First-principles data

[r2SCAN+SOC] BaRh2Zn (space group R-3m), (11-20) surface, 6.6 Å film: WF = 3.3 eV